Calculations on a monoclinic NaCaPr6Ni16In16(001) slab (C2/m, no. 12) with r2SCAN meta-GGA yield an adsorption energy of whole CO in r2SCAN of -1.49 eV.